[HSE06 (partly with r2SCAN force constants) + T-matrix and Boltzmann transport] wurtzite AlN (P6_3mc), Ir atom occupying an Al lattice site (Ir_Al), charge -1, 3 unpaired electrons, no free-carrier scattering, averaged over directions (remark: the same calculation in r2SCAN missed its lab check on dopants that give free carriers; the defect's scattering is probably a little low; leaves out scattering by the defect's spin or reorientation): 300 K lattice thermal conductivity at a defect density of 1E17 cm-3 = 335 W/mK, lattice thermal conductivity at 300 K for a defect concentration of 1 × 10¹⁸ cm⁻³ = 317 W/mK, phonon thermal conductivity at 300 K and a defect density of 1 × 10¹⁹ cm⁻³ = 255 W/mK, phonon thermal conductivity at 300 K and a defect density of 1 × 10²⁰ cm⁻³ = 115 W/mK, κ_lat(300 K) at a defect concentration of 1×10²¹ cm⁻³ = 26.3 W/mK
[r2SCAN + T-matrix and Boltzmann transport] diamond (C), substitutional Ru dopant (Ru_C), charge +1, 1 unpaired electron, no free-carrier scattering (remark: this method missed its lab check on dopants that give free carriers; leaves out scattering by the defect's spin or reorientation; rough, as it's largely extrapolated to long waves; rough, as its electronic state depends on the k-points; sensitive to a small gap between the defect's levels): κ_lat(300 K) at a defect concentration of 1×10²¹ cm⁻³ = 116 W/mK
[HSE06 (partly with r2SCAN force constants) + T-matrix and Boltzmann transport] alpha-Al2O3 (R-3c), interstitial Fe (Fe_i), charge +3, 1 unpaired electron, no free-carrier scattering, averaged over directions (remark: the same calculation in r2SCAN missed its lab check on dopants that give free carriers; the defect's scattering is probably a little low; leaves out scattering by the defect's spin or reorientation): 300 K lattice thermal conductivity at a defect density of 1E17 cm-3 = 37.3 W/mK, lattice thermal conductivity at 300 K for a defect concentration of 1 × 10¹⁸ cm⁻³ = 37.1 W/mK, phonon thermal conductivity at 300 K and a defect density of 1 × 10¹⁹ cm⁻³ = 35.6 W/mK, phonon thermal conductivity at 300 K and a defect density of 1 × 10²⁰ cm⁻³ = 27.0 W/mK, κ_lat(300 K) at a defect concentration of 1×10²¹ cm⁻³ = 13.2 W/mK
[HSE06 (partly with r2SCAN force constants) + T-matrix and Boltzmann transport] wurtzite InN (P6_3mc), Si atom occupying an In lattice site (Si_In), charge +1, no free-carrier scattering, averaged over directions (remark: the same calculation in r2SCAN missed its lab check on dopants that give free carriers; the defect's scattering is probably a little low): 300 K lattice thermal conductivity at a defect density of 1E17 cm-3 = 132 W/mK, lattice thermal conductivity at 300 K for a defect concentration of 1 × 10¹⁸ cm⁻³ = 129 W/mK, phonon thermal conductivity at 300 K and a defect density of 1 × 10¹⁹ cm⁻³ = 111 W/mK, phonon thermal conductivity at 300 K and a defect density of 1 × 10²⁰ cm⁻³ = 66.6 W/mK, κ_lat(300 K) at a defect concentration of 1×10²¹ cm⁻³ = 25.6 W/mK
[HSE06 (partly with r2SCAN force constants) + T-matrix and Boltzmann transport] ZnInGaO4 (R3m), Pt atom occupying a Ga lattice site (Pt_Ga), ordered model, charge -1, Pt relaxed off the site, no free-carrier scattering, 1e20 defects/cm³ (remark: the same calculation in r2SCAN missed its lab check on dopants that give free carriers; the defect's scattering is probably a little low; the real, disordered material conducts heat much less well): lattice thermal conductivity perpendicular to the c axis at 300 K = 19.3 W/mK, lattice thermal conductivity along the c axis at 300 K = 14.3 W/mK
[r2SCAN + T-matrix and Boltzmann transport] zinc-blende ZnSe (F-43m), F on Se's site, charge +1, F relaxed off the site, no free-carrier scattering, 1e20 defects/cm³ (remark: this method missed its lab check on dopants that give free carriers; rough, as a distortion around the defect is nearly unstable): lattice thermal conductivity κ_L at 300 K in the mass-only approximation for defect scattering = 16.8 W/mK
[r2SCAN + T-matrix and Boltzmann transport] c-In2O3, N atom occupying an O lattice site (N_O), charge -1, no free-carrier scattering, 1e20 defects/cm³ (remark: this method missed its lab check on dopants that give free carriers; the defect's scattering is probably a little low): κ_lat at 300 K with boundary scattering (L = 20 nm) = 3.75 W/mK, κ_lat at 300 K with boundary scattering (L = 100 nm) = 6.31 W/mK, κ_lat at 300 K with boundary scattering (L = 1000 nm) = 10.6 W/mK
[PBEsol (partly with r2SCAN force constants) + T-matrix and Boltzmann transport] beta-Si3N4, interstitial P (P_i), charge +2, 1 unpaired electron, no free-carrier scattering, averaged over directions (remark: the same calculation in r2SCAN missed its lab check on dopants that give free carriers; the defect's scattering is probably a little low; leaves out scattering by the defect's spin or reorientation; this method makes the pure crystal's conductivity far too high): 300 K lattice thermal conductivity at a defect density of 1E17 cm-3 = 163 W/mK, lattice thermal conductivity at 300 K for a defect concentration of 1 × 10¹⁸ cm⁻³ = 160 W/mK, phonon thermal conductivity at 300 K and a defect density of 1 × 10¹⁹ cm⁻³ = 144 W/mK, phonon thermal conductivity at 300 K and a defect density of 1 × 10²⁰ cm⁻³ = 85.4 W/mK, κ_lat(300 K) at a defect concentration of 1×10²¹ cm⁻³ = 31.2 W/mK
[PBEsol (partly with r2SCAN force constants) + T-matrix and Boltzmann transport] corundum-type Ga2O3, P atom occupying an O lattice site (P_O), charge +5, P relaxed off the site, like an interstitial beside a vacancy, no free-carrier scattering, averaged over directions (remark: the same calculation in r2SCAN missed its lab check on dopants that give free carriers; the defect's scattering is probably a little low): 300 K lattice thermal conductivity at a defect density of 1E17 cm-3 = 15.2 W/mK, lattice thermal conductivity at 300 K for a defect concentration of 1 × 10¹⁸ cm⁻³ = 15.1 W/mK, phonon thermal conductivity at 300 K and a defect density of 1 × 10¹⁹ cm⁻³ = 13.9 W/mK, phonon thermal conductivity at 300 K and a defect density of 1 × 10²⁰ cm⁻³ = 9.36 W/mK, κ_lat(300 K) at a defect concentration of 1×10²¹ cm⁻³ = 4.17 W/mK
[HSE06 (partly with r2SCAN force constants) + T-matrix and Boltzmann transport] diamond cubic Si (Fd-3m), substitutional S dopant (S_Si), neutral, 1e20 defects/cm³ (remark: the same calculation in r2SCAN missed its lab check; rough, as its electronic state depends on the k-points; the force constants are rough): κ_lat at 300 K with boundary scattering (L = 20 nm) = 12.8 W/mK, κ_lat at 300 K with boundary scattering (L = 100 nm) = 22.2 W/mK, κ_lat at 300 K with boundary scattering (L = 1000 nm) = 30.9 W/mK
[r2SCAN + T-matrix and Boltzmann transport] zinc-blende InAs (F-43m), Bi atom occupying an As lattice site (Bi_As), neutral, 1e20 defects/cm³ (remark: this method missed its lab check; the host's gap nearly or wholly closes in this functional): κ_lat at 300 K with boundary scattering (L = 20 nm) = 2.76 W/mK, κ_lat at 300 K with boundary scattering (L = 100 nm) = 5.25 W/mK, κ_lat at 300 K with boundary scattering (L = 1000 nm) = 9.04 W/mK
[HSE06 (partly with r2SCAN force constants) + T-matrix and Boltzmann transport] zinc-blende Ge0.5Si0.5, Ag atom occupying a Ge lattice site (Ag_Ge), ordered model, charge -1, no free-carrier scattering, 1e20 defects/cm³ (remark: the same calculation in r2SCAN missed its lab check on dopants that give free carriers; rough, as its electronic state depends on the k-points; the real, disordered material conducts heat much less well; the force constants are rough): lattice thermal conductivity κ_L at 300 K in the mass-only approximation for defect scattering = 97.5 W/mK, κ_lat at 300 K with the defect modeled as a pure force-constant perturbation = 33.3 W/mK
[r2SCAN + T-matrix and Boltzmann transport] B4 ZnO, N atom occupying an O lattice site (N_O), neutral, 1 unpaired electron, averaged over directions (remark: this method missed its lab check; leaves out scattering by the defect's spin or reorientation; the change in the bonds probably reaches beyond the atoms calculated): 300 K lattice thermal conductivity at a defect density of 1E17 cm-3 = 48.1 W/mK, lattice thermal conductivity at 300 K for a defect concentration of 1 × 10¹⁸ cm⁻³ = 48.0 W/mK, phonon thermal conductivity at 300 K and a defect density of 1 × 10¹⁹ cm⁻³ = 47.3 W/mK, phonon thermal conductivity at 300 K and a defect density of 1 × 10²⁰ cm⁻³ = 41.8 W/mK, κ_lat(300 K) at a defect concentration of 1×10²¹ cm⁻³ = 22.9 W/mK
[r2SCAN + T-matrix and Boltzmann transport] baddeleyite-type HfO2, interstitial F (F_i), charge -1, no free-carrier scattering, 1e20 defects/cm³, averaged over directions (remark: this method missed its lab check on dopants that give free carriers; the defect's scattering is probably a little low; the host's anharmonic force constants fit less well than usual): κ_lat at 300 K with boundary scattering (L = 20 nm) = 4.66 W/mK, κ_lat at 300 K with boundary scattering (L = 100 nm) = 6.82 W/mK, κ_lat at 300 K with boundary scattering (L = 1000 nm) = 9.25 W/mK
[HSE06 (partly with r2SCAN force constants) + T-matrix and Boltzmann transport] 4H-SiC, Ru atom occupying a Si lattice site (Ru_Si), 4H polytype, hexagonal (h) Si site, charge +1, 1 unpaired electron, no free-carrier scattering, 1e20 defects/cm³ (remark: the same calculation in r2SCAN missed its lab check on dopants that give free carriers; the defect's scattering is probably a little low; leaves out scattering by the defect's spin or reorientation; rough, as its electronic state depends on the k-points; the force constants are rough): lattice thermal conductivity perpendicular to the c axis at 300 K = 182 W/mK, lattice thermal conductivity along the c axis at 300 K = 159 W/mK
[HSE06 (partly with r2SCAN force constants) + T-matrix and Boltzmann transport] zinc-blende InP (F-43m), Sr atom occupying an In lattice site (Sr_In), charge -1, no free-carrier scattering, 1e20 defects/cm³ (remark: the same calculation in r2SCAN missed its lab check on dopants that give free carriers): lattice thermal conductivity κ_L at 300 K in the mass-only approximation for defect scattering = 60.5 W/mK
[r2SCAN + T-matrix and Boltzmann transport] zinc-blende BP (F-43m), F atom occupying a P lattice site (F_P), charge -1, 1 unpaired electron, F relaxed off the site, no free-carrier scattering, 1e20 defects/cm³ (remark: this method missed its lab check on dopants that give free carriers; leaves out scattering by the defect's spin or reorientation): κ_lat at 300 K with boundary scattering (L = 20 nm) = 24.5 W/mK, κ_lat at 300 K with boundary scattering (L = 100 nm) = 49.3 W/mK, κ_lat at 300 K with boundary scattering (L = 1000 nm) = 83.0 W/mK